First-principles data

Within PET-MAD-S 1.6 (machine-learned potential), a (111)-oriented surface of Sc₆In₂N [Fm3̄m, No. 225] (10.3-Å-thick slab) is found to have an E_surf of 1.31 J m⁻². A neutral nitrogen-site vacancy (VN) in La₂NiN₂ [I4/mmm, No. 139] (25-atom simulation cell, with respect to the elemental phases) was studied in r2SCAN, where its formation energy E_f equals 3.11 eV. Within PBEsol, Zr₆Mn₇ [R3̄m, No. 166] is found to have a B0 of 173 GPa. A (010)-oriented surface of HgIn₂PbCl₄ [C2/m, No. 12] (6.5-Å-thick slab) was studied in PBEsol, where its E_vac − E_VBM equals 5.04 eV. Au substituting for As in CdAs2 [I4122] (1 in 16) was studied in HSE06, where its computed max. energy gap near EF equals 0.843 eV and its computed gap between the highest occupied and lowest unoccupied levels equals 0.843 eV. As measured, undoped CdAs2 (I4122) has a band gap of 1.0 eV (approximate value, crystalline). A neutral rhodium-site vacancy (VRh) in CaRhCu₄ [F4̄3m, No. 216] (24-atom supercell) was studied in r2SCAN, where its average outward relaxation of the first-neighbor shell around the defect equals 0.042 angstrom and its greatest distance moved by any host atom equals 0.093 angstrom. Within PBEsol, Mn2Hf2ZrS8 [C2] is found to have a maximum atom-resolved spin moment of 3.963 Bohr magnetons and an alloy formation enthalpy from the C2/m parent compounds Mn₂Zr₃S₈ and Mn₂Hf₃S₈ of -0.419 meV atom⁻¹. BaPdCuGa [R3m, No. 160] was studied in PBEsol, where its enthalpy of formation equals -0.44 eV atom⁻¹.